formula, space group, system, method, result
Sn₄Si₂₅, I4̄, no spin, r²SCAN, average volume per atom 21.6 Å3/atom
monoclinic wolframite ScNbO₄, -, (010) surface plane, r²SCAN, VBM depth below vacuum 7.34 eV
PtAu4H, P-3m1, -, r2SCAN+D4, average volume per atom 14.8 Å3/atom
Mg₁₁HgAs₈, C2, -, r2SCANh, computed VBM–CBM gap 1.91 eV
In₂GaAlSiTe₄, P3̄m1, -, "AMSET without the carriers' screening of phonons (r2SCAN's bands fitted to HSE06's, with spin-orbit coupling)", electron mobility at 600 K (AMSET) 83 cm² V⁻¹ s⁻¹; n-type PF_max at 600 K calculated with AMSET 21.9 μW/(cm K²); AMSET thermopower at n = 10¹⁹ cm⁻³ and T = 600 K -352 uV/K; maximum figure of merit zT under electron doping at 600 K using an assumed lattice thermal conductivity 0.81; AMSET-calculated n-type mobility at 600 K along the axis with the second-highest mobility 111 cm² V⁻¹ s⁻¹; electron POP scattering rate at 600 K (undoped crystal) 46.9 per ps
Zr₂S₃Cl, R3̄m, -, G0W0@r2SCAN, Fermi-level band narrowing in r2SCAN-based single-shot GW 2 %; G0W0 occupied bandwidth (r2SCAN starting point) 0.79 eV; quasiparticle residue ZF at the Fermi surface in G₀W₀ starting from r2SCAN 0.62
CdSe, P4₂/mnm, (301) surface plane, r²SCAN, surface formation energy 0.30 J/m²
GaAl2N3, Pnnm, "wavelength: 193, thickness: 2000, diameter: 80, bias: 5, gap: HSE06, bands: semilocal", AMSET (on r2SCAN's bands), μe in the photodiode 1032.3 cm² V⁻¹ s⁻¹; hole mobility in the photodiode 75.6 cm² V⁻¹ s⁻¹